First-principles data

Task: estimate the r²SCAN+D3(BJ) result for I substituting for Te (next to 3 Ga) in a sheet of In2Ga4Te3S3 (1 in 9) (remark: doubtful).
Answer: work function 4.05 eV

Q: What does r²SCAN+rVV10 give for Al substituting for Mo in a sheet of NbMoS4 (under +4% of biaxial strain in its plane, 16.7% Al)?
A: The work function is 6.22 eV.

Q: What does DFT (PBEsol) give for a (110)-oriented Mg$_4$Au$_3$Ga surface [P4/mmm] (6.9 Å thick)?
A: The work function is 4.05 eV.

Q: What does HSE12s give for a (100)-oriented HfPtPd$_2$ surface [I4/mmm] (5.9 Å thick)?
A: The work function is 4.26 eV.

Q: What does MS-PBEl give for a sheet of TiF [R-3m] (2 layers)?
A: The work function is 3.87 eV.

Q: What does HSE06 hybrid DFT give for a (100)-oriented Sc$_5$Se$_4$S surface [I4/m] (8.5 Å thick)?
A: The work function is 2.73 eV.

Q: What does r2SCAN meta-GGA give for a (11-20) film of MgScIr2Ga2 (about 9 Å thick)?
A: The work function is 4.42 eV.

Q: What does DFT (PBEsol) give for a (0001)-oriented NpPd$_3$ surface [P6$_3$/mmc] (21.3 Å thick)?
A: The work function is 3.94 eV.

Q: What does rVV10 give for a (110)-oriented Heusler ScPd$_2$In surface [Fm$\bar{3}$m] (9.2 Å thick)?
A: The work function is 4.26 eV.

Task: estimate the HSE06 hybrid DFT result for a (10$\bar{1}$0)-oriented CoPt$_2$Ni$_3$ surface [P$\bar{3}$m1] (6.8 Å thick).
Answer: work function 4.68 eV

Q: What does r2SCAN meta-GGA give for the (010) surface of Pd2NiTe2 [Ibam] (11.3 Å film)?
A: The work function is 4.61 eV.

Q: What does r2SCAN meta-GGA give for a (110)-oriented Fe$_5$Co$_2$Pt$_2$Ni surface [P4mm] (7.6 Å thick)?
A: The work function is 4.84 eV.

Task: estimate the mBEEF result for the (111) surface of La6CSb2 [Fm-3m] (17.3 Å film).
Answer: work function 2.76 eV

Q: What does DFT (PBEsol) give for a (100)-oriented Co$_3$Al$_2$B$_2$ surface [Cmmm] (5.8 Å thick) (remark: doubtful: the cells may differ in a second way, such as a distortion that only some of them made, so their differences needn't come from the stated change)?
A: The work function is 4.52 eV.

Task: estimate the DFT (PBEsol) result for a (101)-oriented VIr$_2$ surface [I4$_1$/amd] (11.2 Å thick).
Answer: work function 4.73 eV

Task: estimate the N12 result for a (100)-oriented Pd$_3$InSn surface [C2/m] (19.4 Å thick).
Answer: work function 3.93 eV

Task: estimate the N12 result for a (11$\bar{2}$0)-oriented V$_4$C$_3$ surface [R$\bar{3}$m] (7.2 Å thick).
Answer: work function 3.59 eV

Q: What does HSE06 hybrid DFT give for a (001)-oriented BaIr$_2$ surface [P4$_3$32] (10.0 Å thick)?
A: The work function is 3.33 eV.

Task: estimate the HSE06 hybrid DFT result for the (10-10) surface of LiZrSe2 [P-3m1] (9.6 Å film).
Answer: work function 4.50 eV

Q: What does r²SCAN+rVV10 give for a (101)-oriented Ti$_5$Ru$_4$Zn surface [P4/mmm] (9.0 Å thick)?
A: The work function is 3.76 eV.

Q: What does DFT (PBEsol) give for a (001)-oriented CaLaSe$_2$ surface [I4$_1$/amd] (14.8 Å thick)?
A: The work function is 2.44 eV.

Task: estimate the DFT (PBEsol) result for the (001) surface of Au4Cu2Zn3 [C2/m] (5.9 Å film).
Answer: work function 4.76 eV

Task: estimate the r2SCAN meta-GGA result for a (100)-oriented Ca$_2$Ag surface [I4/mmm] (5.5 Å thick).
Answer: work function 3.17 eV

Task: estimate the DFT (PBEsol) result for a (010) slab of Sr$_2$Ag$_2$Ge (ca. 12 Å thick, in the ordered crystal's own setting, outermost Ag sites occupied by Zn).
Answer: work function 2.88 eV